First-principles data

Within DFT (PBEsol), Ge2SiC3 [P3m1] is found to have an E_form of 0.26 eV per atom.
Within DFT (r2SCAN), metaarsenic acid (HAsO3) [R-3] (remark: doubtful: it includes the strain energy of another functional's geometry) is found to have an E_form of -0.86 eV per atom.